DFT results

Boltzmann equation in r2SCAN+U gives Gd₃CuO₆ in #2 (temperature: 300) (remark: without scattering by spins) a mean lattice thermal conductivity in r2SCAN+U at 300 K of 3.52 W/(m K), a lattice thermal conductivity in its worst direction at 300 K by the Boltzmann equation in r2SCAN+U of 3.00 W/(m K) and a ratio of the best direction's lattice thermal conductivity to the worst's at 300 K by the Boltzmann equation in r2SCAN+U of 1.31. Boltzmann equation in r2SCAN+U gives CaLa₄Mo₂O₁₂ in #12 (temperature: 300) a mean lattice thermal conductivity in r2SCAN+U at 300 K of 5.10 W/(m K), a lattice thermal conductivity in its worst direction at 300 K by the Boltzmann equation in r2SCAN+U of 4.43 W/(m K), a ratio of the best direction's lattice thermal conductivity to the worst's at 300 K by the Boltzmann equation in r2SCAN+U of 1.43, a mean width of the phonons, as a share of their frequency, at 300 K by the Boltzmann equation in r2SCAN+U of 2.11 % and a share of the lattice thermal conductivity that is tunnelling between modes at 300 K by the Boltzmann equation in r2SCAN+U of 7.76 %.